| crystal | space group | method | plasma frequency [eV] | rms Fermi velocity [×10⁵ m/s] | resistivity times mean free path [×10⁻¹⁶ Ω m²] | lowest plasma frequency [eV] | highest plasma frequency [eV] | resistivity times mean free path along best axis [×10⁻¹⁶ Ω m²] |
|---|---|---|---|---|---|---|---|---|
| Co$_3$CeB$_2$ | P6/mmm, #191 | DFT (r2SCAN) | 2.90 | 2.86 | 21.1 | 2.24 | 3.90 | 12.1 |